Calculated properties

[PET-OMAD-S (machine-learned potential)] YAgAs in P63/mmc: B0 = 84 GPa